r²SCAN run on As2In3Sb in #186 finished: calculated E_g = 0.00 eV
BEEF-vdW run on L12 Au3Pt in #221 finished: atomic volume = 17.9 Å3/atom